Computed values

formula	symmetry	system	functional	remark	result
Cu6Zn3Sn3Se4S8	No. 8	Pd dopant on a Cu site	r2SCAN, against HSE06's band edges	-	acceptor level position above Ev 0.81 eV; deepest defect transition level, from the nearer of the VBM and CBM 0.12 eV
Ba3ScBi3	Cmce	Co on Sc's site	r2SCAN+rVV10, against HSE06's band edges	-	acceptor level position above Ev 0.30 eV; deepest defect transition level, from the nearer of the VBM and CBM 0.31 eV; peak emission energy Eem of the defect 0.71 eV; classical energy barrier to non-radiative capture at the defect 0.57 eV
Cu3PSe2S2	No. 31	Si dopant on a P site	a hydrogen-like model (on r2SCAN's band mass)	a hydrogen-like estimate	acceptor level position above Ev 0.06 eV; deepest defect transition level, from the nearer of the VBM and CBM 0.06 eV
Ag2CdSnSe2S2	No. 5	interstitial H atom	r2SCAN+rVV10, against HSE06's band edges	-	acceptor level position above Ev 1.01 eV; E_f(H_i⁺, EF = E_VBM) 0.52 eV
ordered Cd0.5Zn0.5S	No. 115	P dopant on a S site	r2SCAN, against HSE06's band edges	-	acceptor level position above Ev 1.08 eV; deepest defect transition level, from the nearer of the VBM and CBM 1.08 eV
Ag2In2Se3S	No. 5	Zn dopant on an In site	a hydrogen-like model (on r2SCAN+rVV10's band mass)	a hydrogen-like estimate	acceptor level position above Ev 0.04 eV; deepest defect transition level, from the nearer of the VBM and CBM 0.04 eV
ordered Mg0.5Cd0.5Te	No. 115	As dopant on a Te site	r2SCAN+rVV10, against HSE06's band edges	-	acceptor level position above Ev 0.62 eV; deepest defect transition level, from the nearer of the VBM and CBM 0.62 eV
Cs2Sn2ICl5	No. 38	Se dopant on a Cl site	a hydrogen-like model (on r2SCAN+rVV10's band mass)	a hydrogen-like estimate	acceptor level position above Ev 0.00 eV; deepest defect transition level, from the nearer of the VBM and CBM 0.00 eV
Mg2GeSiN4	Pmn21	interstitial F	r2SCAN, against HSE06's band edges	-	acceptor level position above Ev 0.85 eV; deepest defect transition level, from the nearer of the VBM and CBM 0.85 eV
ZnGaPS	No. 160	C dopant on a P site	a hydrogen-like model (on r2SCAN's band mass)	a hydrogen-like estimate	acceptor level position above Ev 0.06 eV; deepest defect transition level, from the nearer of the VBM and CBM 0.06 eV
Y3IrO6	No. 148	Cr dopant on an Y site	r2SCAN, against HSE06's band edges	-	acceptor level position above Ev 2.17 eV; deepest defect transition level, from the nearer of the VBM and CBM 1.68 eV
Ga3AlN4	Cm	Zn on Al's site	r2SCAN, against HSE06's band edges	-	acceptor level position above Ev 0.72 eV; deepest defect transition level, from the nearer of the VBM and CBM 0.72 eV